Computed values

Bi<sub>6</sub>Sb<sub>4</sub>SeS (space group C2/m)
functional: SOGGA
formation energy: 0.0 eV per atom

Mn2FeCo5Ni12 (space group Pm)
functional: r2SCAN
average bond length from Fe to its 12 closest atoms: 2.497 Å
average bond length from Co to its 12 closest atoms: 2.480 Å

RuCuAl<sub>3</sub> (space group I4mm)
functional: MACE-MPA-0 (machine-learned potential)
bulk elastic modulus: 155 GPa

Fe5PtPd4 (space group P4/mmm)
functional: PBEsol
magnetic moment: 1.6 μB per atom

Zr<sub>3</sub>RuRh<sub>2</sub> (space group P-3m1), (10-10) surface plane, thickness t = 15.9 Å
functional: LDA
density of states within about 0.2 eV of the Fermi energy: 0.803 states/eV per atom

Zr2Ti2VN5 (space group R-3m), neutral Ti vacancy, 40-atom cell
functional: HSE06
density of states within about 0.4 eV of the Fermi energy: 0.291 states/eV per atom

PtCoGe, (010) thin film, thickness ≈ 9 Å, indices referred to the ordered cell, Ru substituted for the outermost Co
functional: r2SCAN
magnetic moment: 0.4 μB per atom

NbSn<sub>2</sub> (space group I4/mmm)
functional: vdW-DF2
density of states within about 0.2 eV of the Fermi energy: 0.403 states/eV per atom
⟨v<sub>F</sub>⟩: 5.637 10⁵ m/s